formula & space group & case & method & constant-volume heat capacity [MJ/(m³ K)] \\
\hline
SrRhF₆ & P1̄, no. 2 & at T = 300 K & r²SCAN & 2.73 \\
K₃Co₂F₇ & C2, no. 5 & at T = 300 K & r²SCAN+U & 2.56 \\